Calculated properties

formula, space group, case, method, remark, result
Si on Mo's site in free-standing monolayer 2H-MoTe2, -, -, rev-vdW-DF2, such values missed their lab check, (0/1-) charge transition level above the VBM 0.64 eV; (0/1-) charge transition level below the CBM 0.47 eV; charge-state transition energy E(0/-1) on the absolute vacuum scale -4.44 eV; (1-/2-) charge transition level above the VBM 1.27 eV; (1-/2-) charge transition level below the CBM -0.16 eV; charge-state transition energy E(-1/-2) on the absolute vacuum scale -3.81 eV
hydrogen-covered 4H-SiC(0001), -, "reaction CH3(g) + H* → CH4(g) (abstraction by a radical) at a surface Si atom, A = 0.98 nm² per surface cell", RPBE//r²SCAN+rVV10, r2SCAN+rVV10 missed its lab check on barriers, "activation barrier relative to the adsorbed state 0.18 eV; ETS − E(separated reactants) 0.20 eV; reverse barrier height with respect to the products in their adsorbed state 1.12 eV; energetic span of the reaction path, desorption included (largest rise from any state to a later one) 0.20 eV"
single W adatom on suspended graphene with a Stone–Wales (55-77) defect, -, -, rev-vdW-DF2 on r²SCAN+rVV10 geometries, the same calculation in r2SCAN+rVV10 missed its lab check, "E_sheet + E_free atom − E_sheet+atom at the most stable site 3.66 eV; ETS − E_free atom for penetration through the sheet -0.63 eV; ΔE at the most stable site, relative to an adatom on the defect-free sheet -2.98 eV; energy difference between the penetration transition state and an adatom on the pristine sheet, positive if the transition state is higher 0.05 eV"
conversion of CH3C(O)OOH and GeH2(GeH3)2 to CH3COOH and GeH2(GeH3)(OGeH3) in an aqueous medium, -, "purely implicit solvation in pure water, undissociated molecules at 1 M", ωB97M-V/SMD//B3LYP-D4, checked against only a few measurements, ΔG of reaction (25 °C) -344.9 kJ/mol; electronic reaction energy -349.1 kJ/mol
electron-impact fragmentation of PbCl4 gas into the cation PbCl3⁺ and the atomic anion Cl⁻, -, -, ωB97M-V//ωB97X-D3(BJ), not checked against measurements, thermochemical threshold at 0 K 8.23 eV
gaseous ZnMe(hmds), -, name: (bis(trimethylsilyl)amido)(methyl)zinc, ωB97M-V//ωB97X-D3(BJ), not checked against measurements; the ion is at best metastable, adiabatic electron affinity (EA_a) -0.13 eV; first VDE of the corresponding monoanion 1.01 eV
adsorbed HCp on the (100) surface of HfN terminated by both hafnium and nitrogen, -, -, RPBE//rev-vdW-DF2, the same calculation in rev-vdW-DF2 missed its lab check; the program warned about an electronic state, binding energy to the surface (negative if bound) -0.63 eV; formation energy ΔEf with respect to gaseous CH4 and H2 5.87 eV
"cation-anion co-doped m-HfO2 (P21/c), Ta on 12.5% of cation sites, N on 6.25% of anion sites", -, "unstressed, disorder represented by a single Hf28Ta4O60N4 quasirandom cell", HSE, not checked against measurements, mean electronic dielectric constant 4.57
Mg2TiIr5B2, P4/mbm, r2SCAN structure, r²SCAN+SOC + Boltzmann transport with a constant relaxation time, the same calculation in r2SCAN missed its lab check on Hall coefficients for a constant mean free path; the mean Hall coefficient's sign depends on the scattering that is assumed; so anisotropic that a polycrystal's value can lie far from the mean, "normal Hall coefficient at 295 K (low field along a, negative for n-type conduction) 4.26 ×10⁻¹⁰ m³/C; ordinary part of the weak-field Hall coefficient at 295 K for H//c (RH < 0 if electron-like) -17.6 ×10⁻¹⁰ m³/C; low-field ordinary Hall constant at 295 K, averaged over field directions (positive if hole-like) -3.02 ×10⁻¹⁰ m³/C"
rock-salt lanthanum monosulfide, -, at the r2SCAN equilibrium geometry, GGA-PBEsol, "without dispersion, so weakly bound layers or chains may lie too far apart", G/A (ballistic) across (001) 0.637 ×10¹⁵ S/m²; G/A (ballistic) across (110) 0.663 ×10¹⁵ S/m²; G/A (ballistic) across (111) 0.673 ×10¹⁵ S/m²
bond breaking in a free TaO molecule to give neutral Ta and O atoms, -, -, CCSD(T)//ωB97X-D3(BJ), "not checked against measurements; some of this molecule's thresholds have a large triples correction; includes a large, rough spin-orbit shift; an atom's spin-orbit lowering may be too small", bond dissociation energy at 0 K 7.99 eV
amorphous gallium zinc oxide with an atomic Ga:Zn ratio of 1:5, -, "Zn atom (bonded to 3 O; 3.89 Å from the defect) at an O vacancy (charge +2; the missing O was bonded to 4 Zn; nearest metals Zn at 1.9 Å, Zn at 2.4 Å, Zn at 2.7 Å, Zn at 2.8 Å and Ga at 3.1 Å)", LAK on r²SCAN geometries, such values missed their lab check; a learned potential made the glass; includes a lasting rearrangement of the glass, C_Q (e²qQ/h) of ⁶⁷Zn 53.5 MHz
Al(CH2CHCH2)(CH3)2 adsorbed on Al/Ni-terminated NiAl(110), -, -, rev-vdW-DF2, -, ΔZPE_ads -0.01 eV; sum of net atomic Bader charges over the adsorbate -0.38 e; ΔΦ upon adsorption (1 adsorbate per 0.94 nm²) -0.41 eV; highest harmonic wavenumber of the adsorbate 3062 1/cm
one HF molecule on free-standing monolayer h-BN with a triangular nine-atom hole (six B and three N) whose 9 rim atoms each carry one H, -, -, r²SCAN+rVV10, r2SCAN+rVV10 missed its lab check on the few such cases measured; a lower path may be missing; only a gas that has settled in a well meets a barrier, potential energy at the permeation saddle point relative to infinite gas–sheet separation -0.187 eV
amorphous In-Ga oxide (In:Ga = 2:1), -, "O atom (bonded to 2 In and 1 Ga; 3.67 Å from the defect) at an O vacancy (charge +2; the missing O was bonded to 1 In and 2 Ga; nearest metals Ga at 2.1 Å, In at 2.4 Å, Ga at 2.6 Å, In at 3.3 Å and In at 3.3 Å)", r²SCAN, such values missed their lab check; a learned potential made the glass, ¹⁷O NMR quadrupolar coupling parameter C_Q 4.34 MHz; electric-field-gradient (EFG) asymmetry η 0.25
Si(100) 2×1 with both atoms of every dimer bearing one H, -, "etch step (*Si)2(*SiH)SiF + HF(g) + H2O(g) → (*Si)(*SiH)SiF2 + *SiH + H2O(g) (HF breaking the Si-Si back bond, with H2O as the proton's relay), surface area of 1.18 nm² per cell", r²SCAN+rVV10, this method missed its lab check on barriers; a higher saddle may lie on the way; the saddle covers only a later part of the step, activation barrier relative to the adsorbed state 1.23 eV; ETS − E_separated reactants 0.31 eV